Computed values

According to r2SCAN+rVV10 with HSE06 band edges, a F-on-S substitution (F(S)) in rock salt BaS (space group Fm-3m) (in the growth that favours it most) has an energy of defect formation with the Fermi level at the gap centre of -0.69 eV.
According to DFT-r2SCAN, a Tm2ReB6(100) slab (space group Pbam) (top layer B, then half a plane of B and Tm) has a mean of the two principal surface stresses (tension positive) of 1.3 N/m.
At the r2SCAN with HSE06 band edges level, a Mo interstitial (Mo(i)) in Sc6MoO12 (space group R-3) (remark: further charges may be stable) shows a (6+/5+) transition level above the valence band of 1.99 eV, a (6+/5+) transition level below the conduction band of 1.81 eV, a (5+/4+) transition level above the valence band of 2.09 eV, a (5+/4+) transition level below the conduction band of 1.71 eV, a (4+/3+) transition level above the valence band of 2.62 eV and a (4+/3+) transition level below the conduction band of 1.18 eV.
According to r2SCAN with HSE06 band edges, a S-on-P substitution (S(P)) in Ca4AsPO (space group I4mm) has a (+/0) donor level above the valence band of 2.02 eV and a donor ionization energy (+/0) of 0.01 eV.
According to r2SCAN with HSE06 band edges, C on O's site in NaPO3 (space group P-1) (site 2i at 0.13 0.91 0.24) has an emission FWHM at 300 K for hole capture in charge state -1 of 0.81 eV.
At the r2SCAN with HSE06 band edges level, a F-on-O substitution (F(O)) in Y3AlO6 (space group Cmc2_1) (site 8b at 0.16 0.02 0.27, in the growth that favours it most) (remark: further charges may be stable) shows a defect formation energy of the +1 charge state for EF at the valence band edge of -3.83 eV and a defect formation energy of the 0 charge state for EF at the valence band edge of 1.18 eV.
At the r2SCAN+U level, Ba3NiIr2O9 (space group P6_3/mmc) shows a net magnetization of 0.40 μB per atom.
According to DFT-r2SCAN, the (11-1) surface of BiMn7O12 (space group Cm) (ending in 2 O over Mn4O2) has an E_vac − EF of 5.23 eV.
According to DFT-r2SCAN, a dilute Al solute in Nb3B4 (space group Immm) (remark: it replaces Nb; with a chemical potential of -1.2 eV for the replaced atom) has an enthalpy of dissolution of the solute from its elemental form of 0.71 eV.
At the DFT-r2SCAN level, the (001) surface of Pd4Ge (space group Cmmm) (ending in half a plane of Pd over Pd2Ge) shows a surface relaxation Δz of the outer Pd atoms (relative to the slab center, outward positive) of -0.16 Å.
At the DFT-r2SCAN level, a UAs2(101) slab (space group P4/nmm) (top layer As, then As and U) shows an E_vac − EF of 4.93 eV.
According to DFT-HSE06, a SrGa2Sb2O7(0001) slab (space group R32) (top layer half a plane of O, then Sb, from the bulk band edges) has an electron affinity χ of 2.77 eV.
At the r2SCAN+rVV10 with HSE06 band edges level, a Li-on-Zn substitution (Li(Zn)) in ordered ZnTe0.75Se0.25 (space group P-43m) (in the growth that favours it most) shows a defect formation energy of the 0 charge state for EF at the valence band edge of 0.97 eV and a defect formation energy of the -1 charge state for EF at the valence band edge of 1.05 eV.
According to DFT-r2SCAN, the (001) surface of Ge7Si25 (space group P1) (ending in 4 Si over 4 Si, 4 Si and Ge2Si2 and, on the other side, ending in Ge3Si over GeSi3) has a mean surface energy γ of 1.61 J/m^2 and an average of the principal surface stresses (mean of both faces, tension positive) of 0.6 N/m.
According to DFT-r2SCAN, an Ag4SiO4(110) slab (space group P4_2/n) (top layer Ag, then O) has a surface relaxation Δz of the outer Ag atoms (relative to the slab center, outward positive) of -0.54 Å.
According to DFT-r2SCAN, a Hf3ZnN(130) slab (space group Cmcm) (top layer Zn, then 3 Hf) has a mean of the two principal surface stresses (tension positive) of 2.3 N/m.